DFT results

Within MACE-MPA-0 (machine-learned potential), rutile O2Sn [P4_2/mnm, tetragonal] is found to have a wavenumber of the lowest-lying optical phonon at the Brillouin zone centre (negative if imaginary) of 112.4 cm^-1.

Within PBEsol, trigonal BInNP [P3m1, trigonal] (-0.8% isotropic strain within the (0001) plane) is found to have a wavenumber of the lowest-lying optical phonon at the Brillouin zone centre (negative if imaginary) of 127.7 cm^-1.

orthorhombic ordered Mg0.5Zn0.5Te [Pmc2_1, orthorhombic] was studied in PBE, where its wavenumber of the lowest-lying optical phonon at the Brillouin zone centre (negative if imaginary) equals 37.31 cm^-1, its mean clamped-ion dielectric constant equals 6.914 and its long-wavelength index of refraction (isotropic average) equals 2.630.

monoclinic Hg2Pb2SeTe3 [Cm, monoclinic] was studied in PET-OMAD-S (machine-learned potential), where its wavenumber of the lowest-lying optical phonon at the Brillouin zone centre (negative if imaginary) equals 17.83 cm^-1.

Within SevenNet-l3i5 (machine-learned potential), cubic AlRu2W [Fm-3m, cubic] is found to have a wavenumber of the lowest-lying optical phonon at the Brillouin zone centre (negative if imaginary) of 113.6 cm^-1.

Within PBEsol, cubic AlN [Fm-3m, cubic] (uniaxial strain ∥ [111]: -1%) is found to have a wavenumber of the lowest-lying optical phonon at the Brillouin zone centre (negative if imaginary) of 474.5 cm^-1.

In4Al4NP7 [Cm] was studied in GFN1-xTB (tight binding), where its wavenumber of the lowest-lying optical phonon at the Brillouin zone centre (negative if imaginary) equals 38.90 cm^-1.

rhombohedral AlBNSb [R3m, rhombohedral] was studied in PET-OMat-S (machine-learned potential), where its wavenumber of the lowest-lying optical phonon at the Brillouin zone centre (negative if imaginary) equals 82.82 cm^-1.

Within SevenNet-l3i5+D3(BJ) (machine-learned potential), cubic Ba7CaHf8O24 [Pm-3m, cubic] is found to have a wavenumber of the lowest-lying optical phonon at the Brillouin zone centre (negative if imaginary) of -84.01 cm^-1.

Cs2YAgF6 [Fm-3m] (+1.5% biaxial strain in the (110) plane) was studied in r2SCAN, where its wavenumber of the lowest-lying optical phonon at the Brillouin zone centre (negative if imaginary) equals 35.48 cm^-1, its mean clamped-ion dielectric constant equals 2.380 and its long-wavelength index of refraction (isotropic average) equals 1.543.

Within PBE, marcasite-type As2Ru is found to have a wavenumber of the lowest-lying optical phonon at the Brillouin zone centre (negative if imaginary) of 125.1 cm^-1.

Within PET-OMat-S (machine-learned potential), trigonal C5Si4Ta [P3m1, trigonal] is found to have a wavenumber of the lowest-lying optical phonon at the Brillouin zone centre (negative if imaginary) of 80.53 cm^-1.

NiAs-type MgTe (+1% isotropic strain within the (10-10) plane) was studied in PBEsol, where its wavenumber of the lowest-lying optical phonon at the Brillouin zone centre (negative if imaginary) equals 91.08 cm^-1, its mean clamped-ion dielectric constant equals 9.055 and its long-wavelength index of refraction (isotropic average) equals 3.009.

Ge9Sn [Imm2] was studied in GFN1-xTB (tight binding), where its wavenumber of the lowest-lying optical phonon at the Brillouin zone centre (negative if imaginary) equals 44.20 cm^-1.

trigonal BeCd2MgS4 [P3m1, trigonal] was studied in PET-OMat-S (machine-learned potential), where its wavenumber of the lowest-lying optical phonon at the Brillouin zone centre (negative if imaginary) equals 34.93 cm^-1.

trigonal SSeTi [P3m1, trigonal] (same cell size and shape as HfSSe) was studied in optB88-vdW, where its wavenumber of the lowest-lying optical phonon at the Brillouin zone centre (negative if imaginary) equals 30.93 cm^-1.

tetragonal AlAs3In2 [I-4m2, tetragonal] (uniaxial strain ∥ [110]: -1%) was studied in r2SCAN, where its wavenumber of the lowest-lying optical phonon at the Brillouin zone centre (negative if imaginary) equals 53.69 cm^-1.

Within GFN1-xTB (tight binding), anatase O2Ti (+1% isotropic strain within the (001) plane) is found to have a wavenumber of the lowest-lying optical phonon at the Brillouin zone centre (negative if imaginary) of -33.52 cm^-1.

Within PBE, tetragonal BiNb [I4_1md, tetragonal] (+1.6% (001) biaxial strain, out-of-plane dimension fixed) is found to have a wavenumber of the lowest-lying optical phonon at the Brillouin zone centre (negative if imaginary) of 78.59 cm^-1.

Within PET-OMat-S (machine-learned potential), rhombohedral C2CrNiO6 [R-3, rhombohedral] is found to have a wavenumber of the lowest-lying optical phonon at the Brillouin zone centre (negative if imaginary) of -98.06 cm^-1.

monoclinic O2SnZn [P2_1/m, monoclinic] was studied in rev-vdW-DF2, where its wavenumber of the lowest-lying optical phonon at the Brillouin zone centre (negative if imaginary) equals 63.35 cm^-1.

MgCd2PAs [P3m1] was studied in MACE-MPA-0 (machine-learned potential), where its wavenumber of the lowest-lying optical phonon at the Brillouin zone centre (negative if imaginary) equals 67.11 cm^-1.

Within PBE+D3(BJ), rhombohedral BrPZn2 [R3m, rhombohedral] (-1% isotropic strain within the (0001) plane) is found to have a wavenumber of the lowest-lying optical phonon at the Brillouin zone centre (negative if imaginary) of 54.03 cm^-1.

Within PET-OMat-S (machine-learned potential), HfZr2Ga [Fm-3m] is found to have a wavenumber of the lowest-lying optical phonon at the Brillouin zone centre (negative if imaginary) of 106.3 cm^-1.